Simulation summary

* CuAl3P2Se2 (P-4m2): hybrid DFT (HSE06) calculated least direct gap 1.89 eV, calculated band gap with spin-orbit coupling 1.85 eV